{"compound": "amorphous InGaZnO4 with 6.9 OH per nm²", "system": "band of the Si-O stretch of O bonded to Ga and Si (one mode per cell) at the reacting site after the step O-SiH2(NHtBu)* + H2O → O-SiH2(OH)* + tBuNH2 (earlier: SiH2(NHtBu)2 binds at O-H and loses NHtBu as tBuNH2), 1.2 nm² cell", "method": "PBEsol", "remark": "not checked against measurements; one small patch, and a learned potential made the glass; the product may have lower forms; rough, from few k-points", "total in-plane IR intensity per cell (both components added) [km/mol]": 220}
{"compound": "α-cristobalite SiO2(101) surface with 4.9 single silanol groups per nm²", "system": "band of the O-H stretch of OH bonded to Si (one mode per cell) at the reacting site after the step Hf-O-H* + ZnEt2 → Hf-O-ZnEt* + C2H6 (earlier: HfCl4 binds at O-H and loses Cl as HCl, then H2O replaces the grafted group's Cl with OH, releasing HCl (three times)), 1.6 nm² cell", "method": "PBEsol", "remark": "not checked against measurements; another conformer than in r2SCAN+rVV10; the product may have lower forms; rough, from few k-points", "total in-plane IR intensity per cell (both components added) [km/mol]": 350}